First-principles data

DD-PBE0 on HSE06 geometries gives a Si–vacancy defect pair (SiGa–VGa) in wurtzite gallium nitride (charge -1, spin 1/2, about C1 symmetry, nucleus: Ga with 4 N at 1.92 to 1.96 Å, 1.92 Å from the atom with the most spin, the higher in isotropic coupling's size of 2 such) a quadrupole coupling eQVzz/h of ⁶⁹Ga of 12.9 MHz and a net spin on the atom (in its Voronoi cell) of -0.004 electrons.
r2SCAN on HSE06 geometries gives an Al–vacancy defect pair (AlGa–VGa) in monoclinic gallium(III) oxide (charge -1, spin 1, on the Ga site with 4 O at a mean 1.84 Å and the Ga site with 4 O at a mean 1.84 Å, about C2h symmetry, nucleus: Ga with 4 O at 1.82 to 1.86 Å, 4.28 Å from the atom with the most spin, mean of 2 alike) a quadrupole coupling eQVzz/h of ⁶⁹Ga of 15.3 MHz and a net spin on the atom (in its Voronoi cell) of 0.000 electrons.